Relaxed structures from a DFT study of EtSH adsorbed on bare Ge(111), with adatoms and rest atoms (2×2)

They can include metastable forms and reference structures, such as a clean host or a free molecule. Learned potentials proposed many of the starting structures, and made any amorphous part.

A slab (C2Ge75H18S), relaxed in r2SCAN+rVV10 with the first 36 atoms held:
96
Lattice="13.8561 0 0 -6.928 11.9997 0 0 0 31" pbc="T T F"
H 0.021 0.011 5.003
H 6.934 0.01 5
H 3.463 1.998 5.003
H 10.391 2.024 5.003
H 0.006 4.01 5
H 6.949 4.011 5.003
H 3.463 6.024 5.003
H 10.391 5.998 5.003
H 0.021 8.011 5.003
H 6.934 8.01 5
H -3.465 10.024 5.003
H 3.463 9.998 5.003
Ge 0 0 6.544
Ge 6.928 0 6.544
Ge 3.464 2 6.544
Ge 10.392 2 6.544
Ge 0 4 6.544
Ge 6.928 4 6.544
Ge -3.464 6 6.544
Ge 3.464 6 6.544
Ge 0 8 6.544
Ge 6.928 8 6.544
Ge -3.464 10 6.544
Ge 3.464 10 6.544
Ge 4.619 0 7.36
Ge 11.547 0 7.36
Ge 1.155 2 7.36
Ge 8.083 2 7.36
Ge -2.309 4 7.36
Ge 4.619 4 7.36
Ge 1.155 6 7.36
Ge 8.083 6 7.36
Ge -2.309 8 7.36
Ge 4.619 8 7.36
Ge -5.773 10 7.36
Ge 1.155 10 7.36
Ge 4.701 0.008 9.795
Ge 11.534 0.033 9.821
Ge 8.06 1.905 9.813
Ge 1.136 2.103 9.813
Ge -2.234 3.99 9.783
Ge 4.607 3.98 9.818
Ge 1.159 5.981 9.806
Ge 8.061 6.068 9.777
Ge -2.327 8.011 9.846
Ge 4.623 8.006 9.793
Ge 8.06 9.943 9.777
Ge 1.157 10.03 9.811
Ge 2.311 0.014 10.234
Ge 9.236 3.992 10.228
Ge 2.289 8.005 10.537
Ge -1.159 6.005 10.645
Ge 5.772 5.974 10.583
Ge 5.772 10.037 10.583
Ge -1.148 1.996 10.737
Ge 5.775 2.016 10.736
Ge -1.149 9.995 10.699
Ge 2.341 4.04 10.784
Ge 9.223 8.005 10.763
Ge 2.34 11.969 10.791
Ge 2.322 0.06 12.623
Ge 9.228 3.963 12.618
Ge 2.39 8.01 12.945
Ge 5.788 6.022 13.015
Ge 5.789 10.011 13.014
Ge -1.156 5.836 13.108
Ge 5.868 1.842 13.249
Ge -1.135 10.179 13.196
Ge -1.072 2.179 13.256
Ge 2.25 4.094 13.325
Ge 9.051 8.012 13.312
Ge 2.242 11.926 13.334
Ge -0.021 7.989 13.575
Ge 0.112 0.033 13.735
Ge 7.029 3.991 13.733
Ge 3.424 1.931 13.794
Ge 10.34 2.09 13.794
Ge 10.293 5.886 13.781
Ge -3.561 10.127 13.805
Ge 3.572 6.153 14.062
Ge 6.671 8.015 14.099
Ge 3.573 9.864 14.065
Ge 0.015 4.078 14.435
Ge 0.024 11.974 14.484
Ge 2.283 0.021 15.22
Ge 9.214 4.001 15.213
H 0.373 6.32 15.821
Ge 4.563 8.013 15.836
H -2.079 7.459 15.884
S 0.314 7.68 15.984
H -1.562 9.901 16.402
C -1.385 7.755 16.674
C -1.662 9.153 17.191
H -1.419 7.008 17.468
H -2.685 9.199 17.567
H -0.982 9.419 18.001

A slab (C2Ge75H18S), relaxed in r2SCAN+rVV10 with the first 36 atoms held:
96
Lattice="13.8561 0 0 -6.928 11.9997 0 0 0 31" pbc="T T F"
H 0.021 0.011 5.003
H 6.934 0.01 5
H 3.463 1.998 5.003
H 10.391 2.024 5.003
H 0.006 4.01 5
H 6.949 4.011 5.003
H 3.463 6.024 5.003
H 10.391 5.998 5.003
H 0.021 8.011 5.003
H 6.934 8.01 5
H -3.465 10.024 5.003
H 3.463 9.998 5.003
Ge 0 0 6.544
Ge 6.928 0 6.544
Ge 3.464 2 6.544
Ge 10.392 2 6.544
Ge 0 4 6.544
Ge 6.928 4 6.544
Ge -3.464 6 6.544
Ge 3.464 6 6.544
Ge 0 8 6.544
Ge 6.928 8 6.544
Ge -3.464 10 6.544
Ge 3.464 10 6.544
Ge 4.619 0 7.36
Ge 11.547 0 7.36
Ge 1.155 2 7.36
Ge 8.083 2 7.36
Ge -2.309 4 7.36
Ge 4.619 4 7.36
Ge 1.155 6 7.36
Ge 8.083 6 7.36
Ge -2.309 8 7.36
Ge 4.619 8 7.36
Ge -5.773 10 7.36
Ge 1.155 10 7.36
Ge 4.697 0.004 9.788
Ge 11.548 0.006 9.837
Ge 8.041 1.935 9.798
Ge 1.119 2.069 9.789
Ge -2.229 4.002 9.797
Ge 4.621 4.004 9.842
Ge 1.117 5.933 9.798
Ge 8.045 6.074 9.796
Ge -2.306 8.005 9.84
Ge 4.698 8.002 9.793
Ge 8.052 9.944 9.789
Ge 1.111 10.072 9.799
Ge 2.316 0.01 10.243
Ge 9.237 4.002 10.239
Ge 2.308 8.002 10.239
Ge 9.255 0.002 10.729
Ge 5.76 2.014 10.736
Ge 12.697 1.988 10.729
Ge 2.327 3.997 10.732
Ge -1.163 6.017 10.731
Ge 5.767 5.99 10.734
Ge -4.601 8.005 10.723
Ge -1.168 9.991 10.741
Ge 5.768 10.015 10.711
Ge 2.336 0.012 12.603
Ge 9.251 4.014 12.626
Ge 2.317 8.021 12.626
Ge 9.072 0.011 13.231
Ge 5.858 1.867 13.245
Ge -1.063 2.137 13.23
Ge 2.15 4.008 13.238
Ge -1.063 5.864 13.235
Ge 5.856 6.144 13.241
Ge 9.082 8.012 13.221
Ge 5.862 9.87 13.201
Ge -1.089 10.151 13.249
Ge -6.796 11.994 13.737
Ge 3.404 1.903 13.774
Ge 10.348 2.093 13.771
Ge 7.04 4.004 13.778
Ge 10.348 5.924 13.774
Ge 3.411 6.098 13.776
Ge 0.104 8.011 13.772
Ge 3.423 9.926 13.774
Ge -3.542 10.107 13.797
Ge 6.931 0.004 14.488
Ge 0.001 3.999 14.482
Ge 6.933 8.017 14.455
Ge 9.245 4.007 15.206
Ge 2.312 8.007 15.205
Ge -4.707 11.919 15.265
H 6.116 10.808 16.186
H -0.34 1.167 16.904
H 8.102 9.508 16.945
C 6.293 11.047 17.238
H 11.866 0.706 17.325
C 12.919 0.503 17.533
S -5.805 10.695 17.59
H 5.695 10.374 17.852
H 13.112 0.75 18.578

A slab (C2Ge75H18S), relaxed in r2SCAN+rVV10 with the first 36 atoms held:
96
Lattice="13.8561 0 0 -6.928 11.9997 0 0 0 31" pbc="T T F"
H 0.021 0.011 5.003
H 6.934 0.01 5
H 3.463 1.998 5.003
H 10.391 2.024 5.003
H 0.006 4.01 5
H 6.949 4.011 5.003
H 3.463 6.024 5.003
H 10.391 5.998 5.003
H 0.021 8.011 5.003
H 6.934 8.01 5
H -3.465 10.024 5.003
H 3.463 9.998 5.003
Ge 0 0 6.544
Ge 6.928 0 6.544
Ge 3.464 2 6.544
Ge 10.392 2 6.544
Ge 0 4 6.544
Ge 6.928 4 6.544
Ge -3.464 6 6.544
Ge 3.464 6 6.544
Ge 0 8 6.544
Ge 6.928 8 6.544
Ge -3.464 10 6.544
Ge 3.464 10 6.544
Ge 4.619 0 7.36
Ge 11.547 0 7.36
Ge 1.155 2 7.36
Ge 8.083 2 7.36
Ge -2.309 4 7.36
Ge 4.619 4 7.36
Ge 1.155 6 7.36
Ge 8.083 6 7.36
Ge -2.309 8 7.36
Ge 4.619 8 7.36
Ge -5.773 10 7.36
Ge 1.155 10 7.36
Ge 4.699 0.013 9.789
Ge 11.535 0.031 9.82
Ge 8.062 1.907 9.814
Ge 1.134 2.104 9.813
Ge -2.227 4 9.793
Ge 4.606 3.977 9.821
Ge 1.156 5.979 9.809
Ge 8.062 6.066 9.776
Ge -2.325 8.004 9.849
Ge 4.627 8.004 9.79
Ge 8.06 9.941 9.776
Ge 1.157 10.03 9.806
Ge 2.31 0.014 10.225
Ge 9.239 3.992 10.231
Ge 2.292 8.004 10.522
Ge 5.774 5.971 10.581
Ge 5.772 10.035 10.584
Ge -1.15 1.994 10.736
Ge 5.778 2.012 10.74
Ge -1.151 6.012 10.689
Ge -1.153 9.999 10.674
Ge 2.34 4.039 10.791
Ge 9.223 8.002 10.761
Ge 2.34 11.968 10.787
Ge 2.299 0.076 12.613
Ge 9.24 3.965 12.622
Ge 2.386 8.007 12.924
Ge 5.787 6.012 13.011
Ge 5.791 9.996 13.015
Ge -1.139 5.828 13.182
Ge -1.153 10.178 13.153
Ge 5.861 1.833 13.258
Ge -1.068 2.174 13.251
Ge 2.242 4.092 13.335
Ge 9.048 8.008 13.307
Ge 2.242 11.921 13.329
Ge -0.021 8.008 13.577
Ge 0.101 0.026 13.733
Ge 7.032 3.983 13.734
Ge 3.416 1.929 13.799
Ge 10.344 2.084 13.79
Ge 10.294 5.885 13.803
Ge -3.574 10.138 13.767
Ge 3.567 6.154 14.053
Ge 6.672 8.001 14.103
Ge 3.569 9.855 14.055
Ge 0.021 4.042 14.479
Ge 0.017 11.944 14.467
Ge 2.281 0.01 15.21
Ge 9.207 3.991 15.218
H -2.464 8.12 15.599
Ge 4.549 7.993 15.829
S 0.546 8.036 15.976
H 0.351 9.373 16.121
H -0.975 6.393 16.649
C -2.18 8.205 16.648
C -0.903 7.447 16.927
H -2.081 9.265 16.89
H -2.992 7.788 17.247
H -0.602 7.502 17.975

A slab (C2Ge75H18S), relaxed in r2SCAN+rVV10 with the first 36 atoms held:
96
Lattice="13.8561 0 0 -6.928 11.9997 0 0 0 31" pbc="T T F"
H 0.021 0.011 5.003
H 6.934 0.01 5
H 3.463 1.998 5.003
H 10.391 2.024 5.003
H 0.006 4.01 5
H 6.949 4.011 5.003
H 3.463 6.024 5.003
H 10.391 5.998 5.003
H 0.021 8.011 5.003
H 6.934 8.01 5
H -3.465 10.024 5.003
H 3.463 9.998 5.003
Ge 0 0 6.544
Ge 6.928 0 6.544
Ge 3.464 2 6.544
Ge 10.392 2 6.544
Ge 0 4 6.544
Ge 6.928 4 6.544
Ge -3.464 6 6.544
Ge 3.464 6 6.544
Ge 0 8 6.544
Ge 6.928 8 6.544
Ge -3.464 10 6.544
Ge 3.464 10 6.544
Ge 4.619 0 7.36
Ge 11.547 0 7.36
Ge 1.155 2 7.36
Ge 8.083 2 7.36
Ge -2.309 4 7.36
Ge 4.619 4 7.36
Ge 1.155 6 7.36
Ge 8.083 6 7.36
Ge -2.309 8 7.36
Ge 4.619 8 7.36
Ge -5.773 10 7.36
Ge 1.155 10 7.36
Ge 4.7 0.002 9.796
Ge 11.55 0.003 9.841
Ge 8.046 1.933 9.797
Ge 1.118 2.073 9.795
Ge -2.229 4.004 9.794
Ge 4.624 4.006 9.838
Ge 1.124 5.945 9.791
Ge 8.04 6.072 9.799
Ge -2.307 8.006 9.837
Ge 4.697 8.004 9.789
Ge 8.043 9.934 9.798
Ge 1.12 10.069 9.789
Ge 2.31 0.002 10.238
Ge 9.237 4.002 10.239
Ge 2.316 8.011 10.247
Ge 5.766 2.018 10.73
Ge 12.696 1.99 10.73
Ge 2.328 4.005 10.72
Ge -1.159 6.016 10.716
Ge 5.761 5.991 10.74
Ge -4.599 8.002 10.729
Ge -1.158 9.988 10.729
Ge 5.762 10.014 10.735
Ge 2.328 11.997 10.732
Ge 2.326 0.015 12.624
Ge 9.247 4.024 12.626
Ge 2.34 8.014 12.61
Ge 9.081 0.008 13.239
Ge 5.869 1.864 13.233
Ge -1.073 2.138 13.236
Ge 2.161 4.013 13.216
Ge -1.065 5.875 13.21
Ge 5.841 6.152 13.247
Ge 9.074 8.011 13.232
Ge 5.863 9.867 13.243
Ge -1.06 10.138 13.23
Ge 0.134 7.997 13.747
Ge 0.116 0.003 13.776
Ge 3.424 1.924 13.772
Ge 10.34 2.099 13.775
Ge 7.034 4.011 13.769
Ge 10.352 5.927 13.777
Ge 3.391 6.106 13.798
Ge 3.411 9.905 13.774
Ge -3.506 10.093 13.769
Ge 0.009 4.009 14.438
Ge 6.932 -0.001 14.482
Ge 6.933 8.004 14.487
Ge 2.32 0.008 15.204
Ge 9.24 4.008 15.206
Ge 2.231 7.91 15.272
H -0.77 7.464 16.366
H 0.946 5.463 16.639
H -1.565 5.19 17.109
C -0.608 7.105 17.387
S 1.11 6.505 17.495
H -2.633 6.47 17.693
C -1.627 6.052 17.776
H -0.639 7.97 18.052
H -1.476 5.708 18.8

A slab (Ge75H12), relaxed in r2SCAN+rVV10 with the first 36 atoms held:
87
Lattice="13.8561 0 0 -6.928 11.9997 0 0 0 27" pbc="T T F"
H 0.021 0.011 5.003
H 6.934 0.01 5
H 3.463 1.998 5.003
H 10.391 2.024 5.003
H 0.006 4.01 5
H 6.949 4.011 5.003
H 3.463 6.024 5.003
H 10.391 5.998 5.003
H 0.021 8.011 5.003
H 6.934 8.01 5
H -3.465 10.024 5.003
H 3.463 9.998 5.003
Ge 0 0 6.544
Ge 6.928 0 6.544
Ge 3.464 2 6.544
Ge 10.392 2 6.544
Ge 0 4 6.544
Ge 6.928 4 6.544
Ge -3.464 6 6.544
Ge 3.464 6 6.544
Ge 0 8 6.544
Ge 6.928 8 6.544
Ge -3.464 10 6.544
Ge 3.464 10 6.544
Ge 4.619 0 7.36
Ge 11.547 0 7.36
Ge 1.155 2 7.36
Ge 8.083 2 7.36
Ge -2.309 4 7.36
Ge 4.619 4 7.36
Ge 1.155 6 7.36
Ge 8.083 6 7.36
Ge -2.309 8 7.36
Ge 4.619 8 7.36
Ge -5.773 10 7.36
Ge 1.155 10 7.36
Ge 4.696 0.02 9.79
Ge 11.534 0.033 9.815
Ge 8.061 1.909 9.81
Ge 1.135 2.102 9.81
Ge -2.232 3.99 9.788
Ge 4.606 3.98 9.815
Ge 1.155 5.974 9.814
Ge 8.07 6.072 9.773
Ge -2.323 8.005 9.849
Ge 4.63 8.006 9.8
Ge 8.068 9.939 9.773
Ge 1.156 10.038 9.814
Ge 2.308 0.015 10.231
Ge 9.237 3.992 10.229
Ge 2.278 8.005 10.536
Ge 5.78 5.971 10.57
Ge 5.779 10.039 10.571
Ge -1.149 1.99 10.73
Ge 5.777 2.019 10.733
Ge -1.152 6.01 10.679
Ge -1.15 9.997 10.684
Ge 2.343 4.035 10.789
Ge 9.227 8.005 10.769
Ge 2.342 11.975 10.788
Ge 2.333 0.056 12.615
Ge 9.258 3.982 12.615
Ge 5.8 6.011 12.998
Ge 2.358 8.014 12.987
Ge 5.804 10.015 12.998
Ge 5.878 1.841 13.241
Ge -1.055 2.182 13.238
Ge -1.143 5.835 13.189
Ge -1.145 10.188 13.197
Ge 2.242 4.079 13.329
Ge 9.058 8.013 13.314
Ge 2.241 11.945 13.328
Ge -0.051 8.011 13.392
Ge 0.12 0.037 13.714
Ge 7.046 3.987 13.716
Ge 3.434 1.926 13.785
Ge 10.358 2.097 13.777
Ge 10.296 5.896 13.813
Ge -3.563 10.127 13.81
Ge 3.579 6.133 14.032
Ge 3.582 9.888 14.032
Ge 6.675 8.011 14.074
Ge 0.026 4.042 14.484
Ge 0.027 11.977 14.488
Ge 2.284 0.023 15.214
Ge 9.214 3.994 15.212
Ge 4.556 8.009 15.773
